{"formula": "Al2 Pt1 Te7 V2", "sg": "No. 164", "xc": "r2SCAN+rVV10", "calculated energy band gap [eV]": 0.24}
{"formula": "Cu3 Ga2 O6 Sc1", "sg": "No. 164", "xc": "r2SCAN+U", "density [g cm⁻³]": 5.65, "energy above the convex hull of competing phases [meV/atom]": 30}
{"formula": "magnesium aluminum oxide (MgAl₂O₄)", "sg": "No. 122", "xc": "r2SCAN meta-GGA", "density [g cm⁻³]": 2.60, "cohesive energy [eV/atom]": 5.94, "experiment": "MgAl2O4 (Fd-3m): cohesive energy = 6.101 eV per atom; MgAl2O4 (spinel, Fd-3m): density = 3.55 g/cm³"}
{"formula": "Ga1 Sb1 Te1 Zn1", "sg": "No. 160", "case": "wavelength: 248", "xc": "HSE06 hybrid DFT", "248 nm refractive index calculated with the HSE06 hybrid functional": 2.87, "HSE06 birefringence at 248 nm": 0.260}
{"formula": "zinc titanium nitride (ZnTiN₂)", "sg": "No. 156", "case": "(11-20) surface plane", "xc": "DFT (PBEsol)", "specific surface energy [J/m²]": 1.49}
{"formula": "NOF3", "sg": "R3m", "xc": "BSE on r2SCAN", "linear dichroism in F K-edge XAS [Mb]": 3.19, "E_CBM − E_peak for the first F K-edge XANES peak (BSE) [eV]": 7.5}
{"formula": "wolframite-type MnMoO4", "sg": "P2/c", "xc": "r2SCAN meta-GGA", "bulk modulus B0 [GPa]": 130}
{"formula": "Ag2 Cd1 Hg2 Te4", "sg": "No. 121", "xc": "r2SCAN+rVV10", "bulk modulus B0 [GPa]": 29}